Calculated properties

- Zn2CdHgSe4 (I-42m): PBEsol Debye temperature (elastic) 206.2 K
- Al6P3AsSb2 (P3m1): PBEsol Debye temperature (elastic) 385.4 K
- orthorhombic GaAlNP (P222_1): PET-OMAD-S (machine-learned potential) Debye temperature (elastic) 540.6 K
- rhombohedral CaLa2Ir (R3m): PBEsol Debye temperature (elastic) 141.2 K
- orthorhombic TiV2 (Cmmm): PBEsol Debye temperature (elastic) 396.6 K
- monoclinic Ba2CaB2Se6 (C2/m): PBEsol Debye temperature (elastic) 190.2 K
- orthorhombic In3Al2P4Sb (Imm2): PET-OMat-S (machine-learned potential) Debye temperature (elastic) 308.3 K
- monoclinic Ta2AgPdAl2 (C2/m): PBEsol Debye temperature (elastic) 387.6 K